First-principles data

- CoCu₃ (Pm-3m): EAM (force field) longitudinal wave speed cL in a polycrystal 4.787 km s⁻¹, transverse acoustic velocity vT in polycrystalline form 2.505 km s⁻¹, Debye temperature ΘD from the average sound velocity 368.1 K
- A15 Ti₃Pt: SevenNet-l3i5 (machine-learned potential) longitudinal wave speed cL in a polycrystal 4.940 km s⁻¹, transverse acoustic velocity vT in polycrystalline form 2.160 km s⁻¹, Debye temperature ΘD from the average sound velocity 287.9 K
- CaCoIn (Pnma), on the lattice of CaRhIn: DFT (r2SCAN) longitudinal wave speed cL in a polycrystal 4.088 km s⁻¹, transverse acoustic velocity vT in polycrystalline form 2.158 km s⁻¹, Debye temperature ΘD from the average sound velocity 257.2 K
- SnGe (F-43m): DFT (r2SCAN) longitudinal wave speed cL in a polycrystal 4.316 km s⁻¹, transverse acoustic velocity vT in polycrystalline form 2.560 km s⁻¹, Debye temperature ΘD from the average sound velocity 275.4 K